Simulation summary

the reaction O2* → 2 O* on Ru(0001) precovered with 2.0 tmm per nm², 1.02 nm² cell, tmm: trimethylenemethane; r2SCAN+rVV10//rev-vdW-DF2 (remark: not checked against measurements; an adsorbed state may be short-lived; it may split as it lands); reaction energy with each species adsorbed separately: -3.82 eV
otherwise clean GaN(10-10) surface, reaction CH3* + H* → CH4(g) (recombinative desorption) at two bonded surface atoms (Sc-CH3 and N-H), slab model with a 1.32 nm² lateral cell; RPBE//r2SCAN+rVV10 (remark: r2SCAN+rVV10 missed its lab check on barriers); Ea: 0.95 eV